Simulation summary

According to rev-vdW-DF2, SiClOCH3 on the Si-terminated ZrSi2(021) surface (axes c < a < b) (remark: this method missed its lab check) has a formation energy (against CH4(g), H2O(g), SiH4(g), HCl(g) and H2(g)) of -1.47 eV. According to ωB97M-V/C-PCM//B3LYP-D4, the aqueous reaction Si(OH)2(CH3)2 + H2O → CH4 + Si(OH)3(CH3) (undissociated molecules at 1 mol/L in pure water, no explicit solvent) (remark: checked against only a few measurements) has a Gibbs energy of reaction at 25 °C of -113.1 kJ/mol. At the r²SCAN level, a Si vacancy near the interface of HfSiO4 on Si(001) (4.6 Å into the Si from interface 1, the upper (001) face of Si against HfSiO4, at a site bonded to 4 Si) (remark: one site in one model; shallow levels aren't counted; a nearby site is lower; a lower state of another sort isn't counted) shows a stable charge with the Fermi level at the VBM of Si of 0.00 e and a stable charge with the Fermi level at the CBM of Si of -1 e. According to optB86b-vdW, a van der Waals heterostructure of monolayer PtSe2 on polar monolayer Ga2Se3 (α-In2Se3 structure) (1×1 on 1×1, polar layer lattice-matched by strain and polarized toward PtSe2, contact on its tetrahedral side) (remark: not checked against measurements; sensitive to the choice of valence shells) has an interlayer binding energy of 20.93 meV/Å² and an interlayer spacing between the facing atomic planes of 3.030 Å. At the LAK on r2SCAN geometries level, an In atom (with a share of the trapped electrons; neighbours O at 2.09, 2.12, 2.19 and 2.22 Å; nearest metal In at 2.87 Å; 4.29 Å from the defect) at interstitial H (charge -1; as a hydroxyl; nearest metals Zn at 2.5 Å, In at 2.8 Å, In at 3.0 Å, In at 3.1 Å and Zn at 3.2 Å) in amorphous In-Ga-Zn oxide (In:Ga:Zn = 2:1:2) (remark: such values missed their lab check, which had only other elements; a learned potential made the glass; metals trap two of the electrons, and in HSE06 such forms are almost never as stable as charge +1) shows a quadrupole coupling C_Q of ¹¹⁵In of 128 MHz and a field-gradient asymmetry η of 0.37. According to r2SCAN+rVV10, Gd-doped 180° (100) domain wall (Gd on the Zr site) in the polar orthorhombic Pca2_1 phase of ZrO2 (tetragonal order retained and polar layers in registry across the DW, defect charge -1, site (0, 0, 0) of the nonpolar reference cell, 1 defect/51 Å² of DW) (remark: not checked against measurements; the fixed cell favours places midway through a step; uncorrected for its images' field, which can attract the wall) has a binding energy to the wall (positive if they attract) of 0.081 eV. At the TASK level, zinc interstitial near the heterointerface of an amorphous HfO2 film on amorphous In3GaZn2O8 (0.2 Å into the amorphous HfO2 from interface 2, bonded to 4 O at charge +2) (remark: one site in one model; shallow levels aren't counted) shows a stable charge across the gap of amorphous In3GaZn2O8 of 2 e. At the RPBE level, Ru diffusion along the coincidence interface of Mo(110) with Ti-terminated TiN(111) (matched at 14:13 surface cells, rotated by 0.8°, TiN strained by 0.2% and -2.7%) (remark: the same calculation in r2SCAN missed its lab check; an idealized interface) shows an activation energy including any defect formation (along [-111]) of 3.61 eV and an activation energy including any defect formation (along [1-12]) of 3.61 eV. According to HSE06, a fluorine interstitial defect complexed with a substitutional magnesium impurity at the silicon site in 4H-carborundum (4H polytype, charge +1, spin 1, on the quasi-cubic site of Si, about Cs symmetry, nucleus: Si with 4 C at 1.85 to 1.95 Å and 1 Mg at 2.58 Å, 1.87 Å from the atom with the most spin, mean of 2 alike) (remark: the isotropic part lacks core polarization) has a principal ²⁹Si hyperfine value (smallest in size) of 12.6 MHz, a principal ²⁹Si hyperfine value (middle in size) of 14.1 MHz and a principal ²⁹Si hyperfine value (largest in size) of 14.7 MHz. At the r2SCAN molecular dynamics level, one impact of a neutral 50 eV Ar atom on Cl-terminated Ge(100)-(2×1) (one Cl per dimer atom) (normally incident, offset 0.1 Å from the centre of the widest interatomic gap at the top, straight-line path 0.09 Å from one Ge 2.6 Å below the top and 1.91 Å from a second Ge 4.0 Å below the top, T_s = 0 K, depth positive into the host from its highest atom, negative above) (remark: the slab is thin for this impact; one trajectory, not a mean) shows a depth of the projectile (at 26.1 fs) of -0.60 Å, a depth of the projectile (at 30.3 fs) of 0.05 Å, a depth of the projectile (at 41.2 fs) of 1.37 Å, a depth of the projectile (at 88.9 fs) of -0.47 Å, a depth of the projectile (at 131 fs) of -2.33 Å and a depth of the projectile (at 174.7 fs) of -4.26 Å. At the r2SCAN molecular dynamics level, the recoil ejection of Cl from the surface of initially bare cubic TaN(100), then modified (added Cl: 5.2 per nm²) (T = 0 K, cell area A = 0.77 nm², E_recoil = 4.47 eV, outward and ⊥ surface, outermost Cl bound to 1 surface Ta, single trajectory) shows a magnetic moment within the Cl's atomic spheres (at 10.61 fs) of 0.00 μB, a magnetic moment within the Cl's atomic spheres (at 23.85 fs) of 0.01 μB, a magnetic moment within the Cl's atomic spheres (at 40.07 fs) of 0.12 μB, a magnetic moment within the Cl's atomic spheres (at 59.72 fs) of 0.26 μB and a magnetic moment within the Cl's atomic spheres (at 82.17 fs) of 0.36 μB. According to r²SCAN, an O atom (neighbours Ga at 1.79 Å (which has 4 O), Ga at 1.86 Å (4 O), Ga at 2.02 Å (5 O)) in amorphous In-Ga-Zn oxide (In:Ga:Zn = 1:3:2) (defect-free, quenched sample 6) (remark: not checked against measurements; a learned potential made the glass) has an initial-state O 1s binding-energy shift (relative to its element's mean in the defect-free film) of 0.17 eV. At the rev-vdW-DF2//r2SCAN+rVV10 level, the reaction Ga* + F* + Si(CH3)3(OCH3)(g) → Ga(OCH3)* + SiF(CH3)3(g) at a top Ga atom (originally bonded to 3 N and 3 F) on GaN(0001), with three F for every four top Ga atoms (1.40 nm² cell) (remark: not checked against measurements; the polar slab has an unscreened field) shows a reaction energy of the ligand's uptake of -0.84 eV. At the r2SCAN+rVV10 level, a metal–ferroelectric–metal stack (P4mm PbZr0.5Ti0.5O3 (001) film, TiC (001) electrodes, short-circuited) (17 cation planes thick, ending in PbO, ordered alloy, rock-salt TiC strained to fit the film, abrupt single-domain model, at the interface that the polarization points toward) (remark: not checked against measurements; the electrode is strained by up to 7.7%) shows an areal density of contacts from the film's O to the electrode's Ti of 3.1 per nm², a shortest length of contacts from the film's O to the electrode's Ti of 2.03 Å, a mean length of contacts from the film's O to the electrode's Ti of 2.03 Å, an areal density of contacts from the film's Pb to the electrode's Ti of 18.9 per nm², a shortest length of contacts from the film's Pb to the electrode's Ti of 2.76 Å and a mean length of contacts from the film's Pb to the electrode's Ti of 3.19 Å. At the r²SCAN level, a hydrogen interstitial defect complexed with a gallium vacancy in CuAu-type GaInAs2 (In/Ga ordered on alternating (001) planes (real alloy mostly random), charge state -2, Cs symmetry) shows a bond length H-As (at the defect, 64-site cell, one k-point) of 1.508 Å and a net spin moment of 0 μB. At the r²SCAN level, nickel diffusion by exchange with a vacancy in AlTa2C (P63/mmc) (substitutional on the Al site, paired with V_Al) (remark: not checked against measurements) shows a solute-vacancy binding energy (positive if they attract) of -0.18 eV. According to r2SCAN+rVV10, the band of the scissor of SiH2 bonded to Ge and Si (one mode per cell) at the reacting site after the step Si2H6(g) → Si2H5* + H* (at neighbouring atoms of two dimers in one row (bare Si and bare Ge)) on silicon (001) (clean, 2x1 reconstruction) (A_cell = 2.4 nm²) (remark: not checked against measurements; the product may have lower forms) has an infrared intensity (per cell, field normal to the surface) of 8.0 km/mol. According to RPBE//rev-vdW-DF2, SiCl3I(ads) → SiCl2I(ads) + Cl(ads) on CoSi2(110) with mixed Co/Si termination (remark: a lower path, on which other bonds change too, may exist; the reactant is unbound in this method, so this means little) has an activation barrier from the adsorbed reactant of 1.12 eV. According to PBEsol, wurtzite AlN with Mg on 16.7% of the cation sites and Ti on 16.7% of the cation sites ((0001) film at -2% biaxial strain, one quasi-random Al32Mg8Ti8N48 cell, lowest unconstrained path found for polarization reversal in 48 formula units) (remark: not checked against measurements) has a switching barrier of 77.5 meV per formula unit. According to r²SCAN, an O vacancy with 2 Al in place of 2 Hf beside it near the interface of amorphous HfO2 on amorphous SiO2 (1.2 Å into the amorphous HfO2 from interface 1) (remark: one site in one model; one charge is only metastable; the glass itself may hold the carrier; a nearby site is lower; a lower state of another sort isn't counted; includes a wider rearrangement of the stack; involves a charge at which the stack's own anions bond to each other; the same calculation in HSE06 missed its lab check) has a transition level above valence band of amorphous HfO2 (+2/0) of -0.45 eV. According to PBEsol ΔSCF on r2SCAN+rVV10 geometries, a C atom (bonded to 3 H and N; C-N 1.48 Å; one of 2 alike) of intact adsorbed AlH3(NMe3) on Ir(111), with a quarter layer of O in fcc hollows (2×2) (coverage 0.98 per nm²) (remark: its lab check passed, but had no case like this; at best metastable, as a reacted form is lower) has a core-level C 1s binding energy (from the Fermi level, calibrated to one measured line) of 284.86 eV. At the r2SCAN ΔSCF level, a lithium interstitial defect complexed with a substitutional copper impurity at the zinc site in wurtzite zinc monoxide (P63mc) (charge 0, atom: Li with 4 O at 1.86 to 2.17 Å, 1 Cu at 2.20 Å and 3 Zn at 2.44 to 2.61 Å, part of the defect) (remark: such values missed their lab check, which had only other elements) shows a core-level Li 1s binding-energy shift (relative to Li on Zn's site at charge -1) of 0.94 eV, an initial-state part of the Li 1s shift (relative to Li on Zn's site at charge -1) of 1.37 eV and a final-state (screening) part of the Li 1s shift (relative to Li on Zn's site at charge -1) of -0.43 eV. According to ωB97M-V/SMD//B3LYP-D4 with 12 explicit outer waters, the loss of H⁺ from the neutral complex [Cr(C6H5O7)(H2O)3] to give [Cr(C6H5O7)(OH)(H2O)2]⁻ in water (ligand, in any protonation state: citrate) (remark: this method missed its lab check; the method's mean absolute error on like measurements is 1.6 log units) has a pKa at 25 °C of 6.8 and a standard Gibbs energy of reaction at 25 °C of 38.7 kJ/mol. At the r2SCAN+rVV10 level, a surface Rh atom (bonded to 9 Rh, and to Cl of the adsorbate; level with the adsorbate-free surface's top heavy atom; one of 3 alike) beside intact adsorbed SiHCl3 on adsorbate-free Rh(111) (surface coverage 1.01 nm⁻²) (remark: at best metastable, as a reacted form is lower) shows a shortest bond length Rh-Rh of 2.67 Å, a longest bond length Rh-Rh of 2.72 Å and a bond length Rh-Cl (to the adsorbate) of 2.79 Å. At the LDA level, HfO2:La (Pca2₁, 6.25% cation-site substitution, 1.56% of O sites vacant for charge balance) (in-plane lattice fixed to the polar phase's (001) plane at -1% biaxial strain, most stable orientation of this phase, one Hf30La2O63 special quasirandom structure) (remark: not checked against measurements) shows a shortest edge of the pseudocubic cell of 4.953 Å, a middle edge of the pseudocubic cell of 5.079 Å and a longest edge of the pseudocubic cell of 5.159 Å. According to PBEsol ΔSCF on r2SCAN+rVV10 geometries, an I atom (bonded to Ti of the surface) of the adsorbed product of the step SiH2I2 → SiH2I* + I* on clean TiN(100) (surface coverage 0.86 nm⁻²) (remark: not checked against measurements; the program warned about the relaxation's electronic state; the product may have lower forms) has a core-level I 3d5/2 binding-energy shift (relative to I bonded to Si in gaseous SiH2I2, after adding the adsorbate-free surface's work function) of -4.75 eV. According to r²SCAN, a substitutional tantalum impurity at the hafnium site complexed with a substitutional barium impurity at the hafnium site in baddeleyite-type hafnium(IV) oxide (M_tot = 0 μ_B at q = -1, M_tot = 1 μ_B at q = -2) (remark: the host also self-traps holes; such energies were too low in their lab check) has a vertical emission energy if radiative (hole capture at charge -2) of 3.37 eV. At the rev-vdW-DF2 level, HfSSe (Se-Hf-S from the top) on SnS2 in the AbC AbC stacking (stacking notation starts at the bottom, capitals mark anions, common in-plane lattice imposed on the layers) (remark: not checked against measurements) shows an electrostatic potential step (vacuum above minus below) of 64.9 mV, an interlayer shear mode of rigid layers of 17.5 cm-1 and an interlayer breathing mode of rigid layers of 32.1 cm-1. At the BEEF-vdW on rev-vdW-DF2 geometries level, an ordered monolayer of the phosphonic acid C12H27O3P (R-PO(OH)2 → RPO3H* + ½ H2, R = dodecyl) on bare Ru(10-10) substrate (2-molecule cell, 3.49 molecules/nm²) (remark: this kind of calculation missed its lab check; such changes were mostly too negative) shows a change in work function on coating of -1.10 eV. At the rev-vdW-DF2 level, the reaction Al(CH3)2Cl* → Al(CH3)2* + Cl* on Al-terminated Al3Ti(110) precovered with 3.6 CH3CH(CH3)O per nm² (1.4 nm² cell) (remark: this method missed its lab check on clean surfaces' barriers; the saddle has no imaginary mode on a rigid slab; the layer rearranges into a higher form than its reference, and a lower one may exist; it binds differently on the clean surface; the clean surface's value is doubtful) shows an energy of the transition state less that on the clean surface, both relative to the gas of 0.66 eV. At the HSE06 ΔSCF on r2SCAN+rVV10 geometries level, a Si atom (bonded to 2 H and 2 Cl, and to 2 N of the surface) of intact adsorbed SiH2Cl2 on β-Si3N4(10-10) with 4.5 NH2 and 4.5 NH per nm² (coverage 0.76 per nm²) (remark: not checked against measurements) shows a core-level Si 2p3/2 binding-energy shift (relative to Si bonded to 2 H and 2 Cl in gaseous SiH2Cl2) of -3.40 eV. According to rev-vdW-DF2, the reaction Ru(Me-amd)2(CO)2* → Ru(Me-amd)(CO)2* + Me-amd* on Al/Ru-terminated RuAl(110) (Me-amd: N,N'-dimethylacetamidinate) has a Ru-N distance in the transition state (breaking bond) of 2.73 Å, a magnitude of the transition state's imaginary frequency (rigid slab) of 57 cm-1, a net Bader charge on the adsorbate in the transition state of -1.04 e and a zero-point correction to the forward barrier of 0.04 eV.